Calculated properties

According to r2SCAN+rVV10, AgMgGaTe3 (C2221) has a compression modulus of 45 GPa.

At the r²SCAN level, CaAl4O7 (Pnma, #62) shows a ρ of 2.57 g/cm3, a formation energy ΔEcp relative to the most competing phases of 111 meV atom⁻¹ and an atomisation energy per atom of 6.24 eV atom⁻¹. Measurements on CaAl4O7 (monoclinic, C2/c) find a density of 2.86 g/cm³.